{"compound": "SrCaGe4O10", "space_group": "P1", "method": "HSE06", "computed band-gap energy [eV]": 4.47}
{"compound": "tetragonal La2PdCu", "space_group": "#123", "method": "r²SCAN", "B0 [GPa]": 64}